Calculated properties

tetragonal NbNi₄Al₅ in #123 by HISS+SOC -> calculated band gap 0.00 eV
hexagonal Nb₂Co₁₂P₇ in #174, V_P× (next to 7 Co and 2 Nb), relative to the pure elements, supercell of 42 atoms by GGA-PBEsol -> defect formation energy 3.92 eV
tetragonal ordered Hg₀.₂Zn₀.₈Te in #119, V_Zn× (site 1 of 2), cell size N_atoms = 30 by r²SCAN -> mean outward shift of the defect site's first shell of neighbours -0.093 Å, largest shift of a host atom 0.121 Å
tetragonal Mg₂La₂Sb₂N(001) surface in #139, 8.0 Å thin film by r2SCAN+SOC (remark: doubtful: it includes the strain energy of another functional's geometry) -> surface energy 0.44 J/m2
TiPt, thin film exposing the (110) face, ~8 Å thick, outermost Pt replaced by Au by GGA-PBEsol -> mean distance to the nearest neighbour 2.602 Å, height between the outermost atoms 7.190 Å, distance from a replaced site to the nearest atom of the rest of the film 2.657 Å
TiPd8 in I4/mmm by MS-PBEl (remark: doubtful: it includes the strain energy of another functional's geometry) -> energy of formation -0.38 eV/atom
rhombohedral Sr₃Au₂Al₇ in #166 by GGA-PBEsol (remark: without LO-TO splitting) -> top optical phonon 324 cm-1
La2AsSb in P63/mmc, (11-20) surface, 8.8 Å film by HSE06 -> electron affinity 3.13 eV
tetragonal PtCu(001) surface in #141, 20.9 Å thin film by r²SCAN -> mean distance to the nearest neighbour 2.660 Å, distance between the film's outermost nuclei 19.02 Å, shortest distance between two atoms 2.647 Å
tetragonal SrAgTeF in #129 by vdW-DF-cx -> calculated band gap 1.40 eV
Ti4Ni4Ge3Si5 in Pm, Mn substituting for Ni (site 1 of 4), 1 in 8 by r²SCAN -> density of states within about 0.4 eV of the Fermi level 0.608 states/eV per atom
trigonal Ti₂Ni₃Cu in #164 by PET-OMat-S (machine-learned potential) -> bulk modulus 165 GPa